Simulation summary

| compound | case | theory | remark | result |
|---|---|---|---|---|
| amorphous SiO2 film surface with an areal OH density of 4.1/nm² | reaction O-H* + MoO2Cl2 → O-MoO2Cl* + HCl at a full inhibitor layer of butanoic acid (bound by nPrCOOH + OH* → C4H7O2* + H2O; 3.4 per nm²), 1.45 nm² supercell, gas pressure 10 Pa | transition-state theory on optB88-vdW//r²SCAN+rVV10 | not checked against measurements; an unconfirmed saddle; one patch of a glass that a learned potential made; the slab has a lower form; with estimated vibrations | Arrhenius activation energy at 400 °C, relative to the adsorbed state 1.66 eV; log10 of the forward rate constant from the adsorbed state (s⁻¹) at 400 °C 0.8; log10 kr (reverse reaction, kr in s⁻¹) at 400 °C 11.8; log10 of the reaction probability per impingement at T = 400 °C -10.6 |
| a-Si3N4 with 4.3 NH2/nm² and 4.3 NH/nm² | reaction N-H* + Hf(NMe2)4 → N-Hf(NMe2)3* + HNMe2 (Hf(NMe2)4 = tetrakis(dimethylamido)hafnium) at a full inhibitor layer of methanesulfonic acid (bound by MeSO3H + NH2* → CH3SO3* + NH3; 3.4 per nm²), 1.16 nm² supercell, gas pressure 10 Pa | transition-state theory on ωB97M-V//r²SCAN+rVV10 | not checked against measurements; its edge-sharing tetrahedra may be unusually reactive; one patch of a glass that a learned potential made; the slab has a lower form; with estimated vibrations | Arrhenius activation energy at 250 °C, relative to the adsorbed state 1.89 eV; log10 of the forward rate constant from the adsorbed state (s⁻¹) at 250 °C -5.1; log10 of the reaction probability per impingement at T = 250 °C -20.3 |